Calculated properties

Task: estimate the HSE result for MgBe2Se3 in Cc, monoclinic.
Answer: theoretical band gap 3.53 eV

Q: What does r²SCAN give for a (110)-oriented LuZrCN surface in P4/mmm, tetragonal?
A: The surface energy is 1.56 J/m².